{"compound": "amorphous InGaZnO₄", "system": "Zn atom (bonded to 6 O; 3.18 Å from the defect) at interstitial H (charge -1; as H on metal; nearest metals Ga at 1.7 Å, Zn at 1.7 Å, Zn at 2.8 Å, Ga at 3.1 Å and Zn at 3.2 Å)", "method": "r2SCAN", "remark": "such values missed their lab check; a learned potential made the glass; usually not the lowest form at this charge", "⁶⁷Zn quadrupolar coupling constant C_Q [MHz]": 15.9, "η (EFG)": 0.62}
{"compound": "α-cristobalite SiO₂(101) with a single-silanol density of 4.9 nm⁻²", "system": "gain peak (mostly the antisymmetric Si-O stretch of O bonded to two Si) in the infrared difference spectrum (after less before, reacting groups only, field normal to the surface, 20 cm-1 line width) of the step O-H* + SiMe2(NMe2)2 → O-SiMe2(NMe2)* + HNMe2, cell area 1.6 nm²", "method": "r2SCAN+rVV10", "remark": "not checked against measurements; the product may have lower forms", "height-matched single-line IR intensity gained per simulation cell [km/mol]": 300}